{"formula": "dissociation of SiHN(C(CH₃)(NCH₃))(CH₃)* into Me-amd* and SiH* on Co/Si-terminated CoSi₂(110)", "case": "Me-amd: N,N'-dimethylacetamidinate", "xc": "optB88-vdW//rev-vdW-DF2", "remark": "the same calculation in rev-vdW-DF2 missed its lab check; the barrier may be too low, as DFT didn't follow the whole path; an earlier saddle may be higher", "activation energy from the adsorbed reactant [eV]": 0.46}
{"formula": "GeO₂/Ge(001)", "case": "O atom (bonded to 2 Ge at 1.72 to 1.79 Å with an angle of 136°; 4.2 Å from the defect's centre; 1.5 Å into the amorphous GeO2 from the interface) at interstitial H (charge -1; 3.9 Å into the amorphous GeO2 from the interface) in a stack", "xc": "r2SCAN ΔSCF on HSE06 geometries", "remark": "atoms' shifts narrowly missed their lab check; one small model of the interface; a bond of the stack has broken", "O 1s core-level shift relative to the same atom in the defect-free structure [eV]": -0.35}
{"formula": "the aqueous cleavage of the Si-O bond of Si(GeH3)3-OH (a cluster model of SiGe) by F⁻", "case": "3 further explicit waters, etchant at 1 mol/L, associative path", "xc": "ωB97M-V/SMD//B3LYP-D4", "remark": "this method missed its lab check; the change with temperature is unreliable", "effective activation Gibbs energy at 80 °C (maximum rise above the lowest preceding minimum, reactants included) [kJ/mol]": 97.7, "decadic logarithm of the Eyring–Polanyi rate per bond in s⁻¹ at 80 °C with etchant at 1 mol dm⁻³": -1.6}
{"formula": "free-standing Hf₀.₅Zr₀.₅O₂ slab (parent phase: polar orthorhombic Pca21, orientation: (100), cation layers: 6)", "case": "polar axis c, Hf and Zr in alternate planes, 1×2 cell, bare, doped with 1 N for O and 1 F for O per 51 Å² cell, dopants in the second cation layer at the face with the lower vacuum level before doping", "xc": "r2SCAN+rVV10", "remark": "not checked against measurements; the doped film is only metastable; the k-mesh can miss a band edge", "IE at the face with the higher vacuum level in the undoped film [eV]": 7.59, "IE on the side of the slab with the lower vacuum level before doping [eV]": 7.02, "electron affinity on the side that had the higher vacuum level in the undoped film [eV]": 4.02, "EA, face with the lower undoped vacuum level [eV]": 3.46, "computed VBM–CBM gap (counting any surface states) [eV]": 3.56}
{"formula": "amorphous In-Zn-O with In:Zn = 1:3", "case": "O atom (neighbours Zn at 1.91 Å (which has 4 O), Zn at 1.93 Å (4 O), In at 2.15 Å (4 O); 3.33 Å from the defect) at an O vacancy holding one H (charge -1; as H on metal; the missing O was bonded to 3 In and 1 Zn; nearest metals In at 1.6 Å, In at 2.0 Å, Zn at 2.3 Å, In at 2.7 Å and In at 3.6 Å)", "xc": "DFT-r2SCAN", "remark": "such values missed their lab check; a learned potential made the glass; it may ionize in a larger cell; metals trap two of the electrons, and in HSE06 such forms are almost never as stable as charge +1", "¹⁷O NMR quadrupolar coupling parameter C_Q [MHz]": 4.50, "electric-field-gradient (EFG) asymmetry η": 0.71}
{"formula": "near-interfacial O_i defect in an a-Al₂O₃/a-InGaZn₄O₇ stack", "case": "depth of 0.1 Å in amorphous Al₂O₃ from interface 1, 2 O neighbor(s) in charge state +2, 2 Al and 3 Zn neighbor(s) in charge state -2", "xc": "TASK", "remark": "one site in one model; a metastable level in HSE06; the glass itself may hold the carrier; includes a wider rearrangement of the stack; the defect moves or rebonds away from this site; not converged with the cell's size; the same calculation in HSE06 missed its lab check", "ε(-1/-2) − E_VBM, a-InGaZn₄O₇ [eV]": 0.54}
{"formula": "tetragonal TaAs", "sg": "I4₁md", "case": "unsupported 0.59-nm-thick nanosheet with (001) faces, made, thickness: 4 atomic layers, termination: asymmetric (Ta on top), adsorbate: O (ordered, top side only), coverage: 8.4 atoms/nm²", "xc": "PBEsol on rescaled r2SCAN geometries", "remark": "not checked against measurements", "adsorption energy per O atom relative to ½ O₂ (negative = bound, no ZPE) [eV]": -4.91}
{"formula": "amorphous InGaZnO4 of low density (5.53 g/cm³)", "case": "O atom (neighbours In at 2.11 Å (which has 6 O), In at 2.16 Å (6 O), In at 2.17 Å (6 O), In at 2.21 Å (6 O)), defect-free, quenched sample 6, 1 eV broadening, energy scale calibrated to ZnO's measured peak", "xc": "r2SCAN with a full core hole", "remark": "not checked against measurements; a learned potential made the glass", "cross section at the 1st of 2 maxima in the O K-edge NEXAFS spectrum [Mb]": 1.05, "O K-edge XANES peak height (absolute cross section, 2nd of 2 peaks) [Mb]": 0.88}